{"formula": "bare (010) β-Ga₂O₃", "case": "surface Ga atom (bonded to 3 O, and to O of the adsorbate; 0.1 Å below the adsorbate-free surface's top heavy atom) beside intact adsorbed EtOH, coverage 0.73 per nm²", "xc": "r2SCAN ΔSCF on r2SCAN+rVV10 geometries", "remark": "its lab check passed, but had no case like this; the surface is metastable, as it has a lower form", "Ga 2p3/2 binding energy shift relative to the substrate peak [eV]": -0.16, "initial-state contribution to the Ga 2p3/2 core-level shift relative to the substrate peak [eV]": -0.23, "final-state relaxation term in BE(Ga 2p3/2) − BE(substrate Ga 2p3/2) [eV]": 0.07}